When ScNbSe4 in P2/c is calculated with r2SCAN+rVV10, the net magnetic moment μ is 0.00 Bohr magnetons per atom. When the scandium titanium nitride Sc₂TiN₃ in #139 is calculated with PBEsol+DMFT at 600 K with a fixed double counting, paramagnetic, the DMFT gap in the paramagnetic phase is 0.0 eV, the DMFT mass renormalization is 1.13, the Sommerfeld parameter γ per f.u. in dynamical mean-field theory (DMFT) is 3.6 mJ/(mol K²), the largest instantaneous local magnetic moment along one axis from DMFT is 1.42 μB and the largest dynamically screened local magnetic moment along a single axis in the paramagnetic phase (DMFT) is 0.08 μB. When L12 Ni₃Fe in #221 (double counting: fixed, bands: r2scan, kelvin: 600) is calculated with r2SCAN+DMFT at 600 K with a fixed double counting, the share of the density of states projected onto magnetic ions at the poorer gap edge in dynamical mean-field theory (0 if there is no gap or a wide band sets it) is 0.00 % and the mean long-time local moment on iron in dynamical mean-field theory is 2.51 μB. We ran r2SCAN+rVV10 on TiScSbO₆ in #30 and found that its volume per atom is 11.0 A^3/atom. When K2Nd2OTe2 in I4/mmm is calculated with r2SCAN, the crystallographic density Dx is 4.88 g/cm3, the energy relative to competing phases is 119 meV per atom and the DOS at EF is 0.34 per eV per atom. We ran r2SCAN+rVV10 on BiGeS₄ in #1 (nonmagnetic calculation) and found that its crystallographic density Dx is 4.42 g/cm3 and its energy of cohesion is 3.40 eV per atom. We ran r2SCAN on the (100) face of iron silicide Fe₃Si in #223 and found that its E_surf is 2.30 J/m2. When CuAsO₃ in #12 is calculated with r2SCAN, the crystallographic density Dx is 5.77 g/cm3, the energy relative to competing phases is 93 meV per atom and the energy of cohesion is 4.06 eV per atom.